First-principles data

Calculations on Br/Mo(110) with 7.2 Br atoms nm⁻² adsorbed on the originally clean surface (surface unit cell of 0.84 nm²) with r2SCAN+rVV10 (remark: from a provisional projection) yield a ⟨ICOHP⟩ of Br–Mo bonds, added Br bound to 3 Mo of -1.85 eV and an ICOBI_avg (Br–Mo) for added Br with 3 Br–Mo bonds of 0.29.